First-principles data

formula & symmetry & method & remark & result \\
\hline
FeInIrO6 & P3 & r2SCAN+U & the magnetic order is undecided & largest atomic moment 3.98 μB; magnetisation 0.00 T \\
RbAgHgTe2 & Pnma & r2SCAN+rVV10 & - & volume 31.4 Å³ per atom \\
RbNaGeF6 & F-43m & HSE & - & calculated least direct gap 8.62 eV \\
Li3PtPb & R3m & r²SCAN & - & density 8.36 g/cm³; energy above competing phases 21 meV/atom; cohesive energy 3.12 eV/atom; states at Fermi level 0.25 per eV per atom \\
ScGaN2 & P3m1 & r²SCAN & - & density 5.06 g/cm³; energy above competing phases 191 meV/atom; cohesive energy 5.34 eV/atom \\
ScMo2B4 & Immm & r²SCAN & - & shear modulus 225 GPa; Young's modulus 529 GPa \\
ErPdSi & Imm2 & GGA-PBE & 4f moments left out & net magnetic moment 0.00 μB per atom \\
Ni5In2Si6O20 & P-1 & r2SCAN+U & - & volume 10.3 Å³ per atom \\
Li3Ni4F18 & P1 & r2SCAN+U & - & net magnetic moment 0.04 μB per atom \\
CeRh6Sb & Fm-3m & r²SCAN & - & formation energy -0.47 eV per atom \\
potassium fluoroborate & Pnma & r²SCAN & - & calculated least direct gap 8.56 eV \\
LiNbO3-type FeInO3 & - & r2SCAN+U & - & density 6.40 g/cm³; energy above competing phases 35 meV/atom \\
La5As3Te & P6_3/mcm & r²SCAN & - & formation energy -1.40 eV per atom \\
Cr4NiAs5 & C2 & r²SCAN & - & density 6.58 g/cm³; cohesive energy 3.62 eV/atom; states at Fermi level 0.422 per eV per atom \\
EuFe2P2 & I4/mmm & GGA-PBE & - & volume 15.3 Å³ per atom \\
Fe7As & Im-3m & r²SCAN & - & net magnetic moment 2.34 μB per atom \\
YbAuSi & P6_3/mmc & r²SCAN & - & density 10.55 g/cm³; cohesive energy 4.16 eV/atom; states at Fermi level 1.366 per eV per atom \\
MnAlB4 & P6/mmm & r²SCAN & - & net magnetic moment 0.00 μB per atom \\
FeIr & P4/nmm & r²SCAN & - & net magnetic moment 0.00 μB per atom \\
CaTiGe3O9 & P-6c2 & r2SCAN+rVV10 & - & net magnetic moment 0.00 μB per atom \\
K2GeCl6 & I4/m & HSEsol & - & calculated band gap 3.42 eV \\
TlVF3 & P63mc & r2SCAN+U & - & density 6.06 g/cm³ \\
FeNb2S6 & P6_3/mcm & HSE & - & calculated band gap 1.79 eV \\
Ta3Co5B2 & P4/mbm & r²SCAN & - & density 12.40 g/cm³; energy above competing phases 42 meV/atom; cohesive energy 6.36 eV/atom; states at Fermi level 0.46 per eV per atom \\